DFT results

crystal & system & functional & remark & log10 of the equilibrium fractional coverage by the intact molecule at 250 °C, ignoring reactions \\
\hline
amorphous SiO2 with 4.1 OH per nm² & bis(ethylcyclopentadienyl)ruthenium adsorbed on a full inhibitor layer of (3-aminopropyl)triethoxysilane (bound by APTES + H* → SiC7H18NO2* + C2H6O; 1.4 per nm²), 1.45 nm² cell, gas at 10 Pa & transition-state theory on optB88-vdW//r2SCAN+rVV10 & not checked against measurements; one patch of a glass that a learned potential made; the slab has a lower form; with estimated vibrations & -4.4 \\
Ru (0001), bare & dicobalt hexacarbonyl tert-butylacetylene adsorbed, 10 Pa gas pressure, 1.01 nm² cell & transition-state theory on optB88-vdW//r2SCAN+rVV10 & not checked against measurements; the adsorbed molecule has a nearly broken bond & 0.0 \\